DFT results

1. 2H-MoTe2 (P63/mmc) with Ta on 2% of the Mo sites (2.6×10²⁰ cm⁻³), bulk layered crystal, periodic array of neutral dopants, at the undoped r2SCAN+rVV10 lattice, no spin-orbit coupling: LAK on r2SCAN+rVV10 geometries (remark: not checked against measurements) energy of the conduction valley at K relative to the band edge (undoped host) 0.171 eV, change on doping in the energy of the conduction valley at K relative to the band edge 0.004 eV, depth of the valence valley at K below the valence band edge (undoped host) 0.025 eV, change on doping in the depth of the valence valley at K below the valence band edge -0.013 eV